Compound & Space group & System & Method & Remark & Result & lab value \\
\hline
CaCoMnGe2 & I-4m2 & +1.5% biaxial strain in the (001) plane & DFT-r2SCAN & - & electronic DOS in a window of about ±0.2 eV centered on the Fermi energy 0.687 states/eV per atom; spin polarisation in the vicinity of the Fermi level -27.74 %; maximum local spin moment 3.636 μB; E(ε) − E(0) 8.373 meV atom⁻¹; average in-plane stress (tensile positive) 3.015 GPa & - \\
CdZnPt2Sr & No. 119 & on the lattice of SrPt2ZnIn & DFT-r2SCAN & - & electronic DOS in a window of about ±0.2 eV centered on the Fermi energy 0.367 states/eV per atom; intraband plasma frequency ω_p (isotropic average) 5.011 eV; ħω_p,ab 4.630 eV; intraband plasma frequency ω_p (E ∥ c) 5.698 eV; ρ × λ (directional average) 16.00 10⁻¹⁶ Ω m²; in-plane ρ_0 × λ (⊥ c) 19.01 10⁻¹⁶ Ω m² & - \\
Hg2SnTl2Te4 & No. 12 & - & MS0 & - & theoretical direct band gap 0.635 eV & - \\
HfZr4VN6 & P3m1 & - & N12 & not the ground state; doubtful & theoretical band-gap energy 0.00 eV & - \\
Sr2OTe & P4/nmm & - & SCAN & doubtful: it includes the strain energy of another functional's geometry & E_form -2.50 eV/atom & - \\
IrClBr3 & No. 9 & - & r²SCAN+D3(BJ) & - & electronic DOS in a window of about ±0.2 eV centered on the Fermi energy 0.565 states/eV per atom; spin polarisation in the vicinity of the Fermi level -62.51 %; maximum local spin moment 0.426 μB & - \\
In2BP3 & No. 119 & - & DFT-r2SCAN & - & reciprocal of the direction-averaged inverse hole effective mass 0.197 m_e & - \\
HgAcO6I & No. 149 & +1.5% biaxial strain in the (0001) plane & DD-PBE0+SOC & - & theoretical band-gap energy 3.73 eV & - \\
Ti3NbCo4Ni2Al2 & Cm & - & DFT-r2SCAN & - & E_form -0.34 eV/atom & - \\
Zr3Sc & No. 123 & - & WC & - & electronic DOS in a window of about ±0.2 eV centered on the Fermi energy 1.580 states/eV per atom; Fermi-surface average of v_F 2.407 10⁵ m/s & - \\
Sn2CuNi3 & No. 191 & - & DFT-HSE06 & - & theoretical band-gap energy 0.00 eV & - \\
MnPb2O3 & No. 71 & - & HSEsol & not the ground state; without LO-TO splitting & highest optical phonon frequency at Γ 566 cm⁻¹ & - \\
TaAlPb2O6 & No. 225 & -3% biaxial strain in the (001) plane, other dimensions held & DFT-r2SCAN & - & theoretical band-gap energy 3.04 eV & - \\
Ti2Cu & I4/mmm & - & DFT-r2SCAN & - & density 5.799 g/cc; average nearest-neighbour interatomic distance 2.691 angstrom; cell parameter a 2.920 angstrom; cell length c 10.70 angstrom; mean bond length between the Ti site and its 12 nearest neighbours 2.805 angstrom & a = 2.943 Å (MoSi2 type) \\
TiTa3Si2 & Fmm2 & +1.5% biaxial strain in the (001) plane & DFT-PBEsol & - & volume per atom 15.9 A^3/atom & - \\
LuSrBaAsO6 & No. 216 & - & AM05 & doubtful: the cell and its end members may not have kept one structure & ΔH_mix relative to Ba2LuAsO6 (Fm-3m) and Sr2LuAsO6 (Fm-3m) 4.928 meV atom⁻¹ & - \\
In2Cu & No. 225 & - & DFT-PBEsol & - & volume per atom 20.4 A^3/atom & - \\
SnSc3 & No. 194 & - & DFT-r2SCAN & without LO-TO splitting & highest optical phonon frequency at Γ 252 cm⁻¹ & - \\
MgCa2NSb & No. 123 & - & N12-SX & - & volume per atom 20.4 A^3/atom & - \\
Co2FeSb & No. 139 & - & DFT-PBEsol & - & C12 111.3 GPa; C13 169.4 GPa; C33 253.3 GPa; C44 78.92 GPa; maximum local spin moment 2.713 μB; ν_H 0.348 & - \\
NbMn4Pb & F-43m & - & HSE12s & - & theoretical band-gap energy 0.00 eV & - \\
WZr2S3Se3 & P3m1 & - & DFT (LDA) & doubtful: it includes the strain energy of another functional's geometry & E_form -1.10 eV/atom & - \\
AlVCdO4 & No. 74 & - & DFT-HSE06 & - & theoretical band-gap energy 2.51 eV & - \\
IrRuLaB2 & No. 119 & - & DFT-HSE06 & without LO-TO splitting & highest optical phonon frequency at Γ 606 cm⁻¹ & - \\
TaHfSi2C4 & No. 156 & - & WC & - & E_form -0.06 eV/atom & - \\
BaPtCu & P-6m2 & on the lattice of BaPtZn & rSCAN & - & electronic DOS in a window of about ±0.2 eV centered on the Fermi energy 0.367 states/eV per atom; Fermi-surface average of v_F 6.514 10⁵ m/s & - \\
BiAgOTe & No. 129 & +1.5% shear strain between [001] and [110] & DFT-r2SCAN & doubtful: the cell may not be fully relaxed & shear component of the stress tensor 0.367 GPa & - \\
Ga2NSb & Pmc21 & +1.2% uniaxial strain along [100] & optPBE-vdW & - & volume per atom 19.8 A^3/atom & - \\
AlIrZrMg & No. 216 & - & DFT (LDA) & - & total (electronic + ionic) dielectric constant 36.9 & - \\
ordered Cd0.75Hg0.25S0.5Se0.5 & No. 25 & - & DFT-PBEsol & - & VRH shear modulus G 15.93 GPa; VRH Young's modulus 43.67 GPa; ν_H 0.371; longitudinal sound velocity v_l (polycrystalline) 3.610 km s⁻¹; S-wave velocity of the polycrystalline material 1.637 km s⁻¹; Debye temperature from elastic constants 184.2 K & - \\
ZrPb & Cmcm & - & DFT (LDA) & without LO-TO splitting & highest optical phonon frequency at Γ 191 cm⁻¹ & - \\
ZnPt2ScLa & No. 119 & -3% biaxial strain in the (001) plane & DFT-r2SCAN & without LO-TO splitting & highest optical phonon frequency at Γ 255 cm⁻¹ & - \\